{"formula": "ordered AgTe₀.₅S₁.₅", "sg": "Cc", "xc": "r²SCAN", "E_f [eV per atom]": -0.11}
{"formula": "Pd₂Ga₃", "sg": "P3̄m1", "xc": "GGA-PBEsol", "E_f [eV per atom]": -0.56}
{"formula": "WCrO₄", "sg": "Immm", "xc": "AM05", "remark": "doubtful: it includes the strain energy of another functional's geometry", "E_f [eV per atom]": -2.04}
{"formula": "RuNbCN", "sg": "Amm2", "xc": "r2SCAN+SOC", "E_f [eV per atom]": -0.20}